Compound & System & Theory & Remark & Area share of the (10-10) faces [%] & Area share of the (0001) faces [%] & Area share of the (11-20) faces [%] \\
\hline
Wulff shape of wurtzite (P63mc) AlN & with water at a chemical potential of -1.5 eV from a free molecule's energy at 0 K, built from the faces (0001), (10-10), (11-20) & r2SCAN+rVV10 & not checked against measurements & 0.0 & 11 & 89 \\